| Formula | Space group | System | Functional | Remark | Result |
|---|---|---|---|---|---|
| ordered Cd0.75Zn0.25S | R3m, #160 | neutral Va_Cd (site 1 of 3), 32-site supercell | DSH | doubtful | net spin moment of the cell 2 μB |
| Sr4Hf3TiO12 | P-1, #2 | As_O (site 5 of 6), 1 in every 24 substituted | N12 | - | net spin moment of the cell 1 μB; largest spin moment on one atom 0.323 μB |
| CsMnTe2 | P-1, #2 | Mg_Mn, 1 in every 8 substituted | PBEsol | doubtful: the moment doesn't fit the electron count, so bands are partly filled on this k-mesh | net spin moment of the cell 3.169 μB; largest spin moment on one atom 3.491 μB |
| Ga2SeS | - | N substituting for S in a sheet, 1 in 8 | PBEsol | - | net spin moment of the cell 1 μB; largest spin moment on one atom 0.314 μB |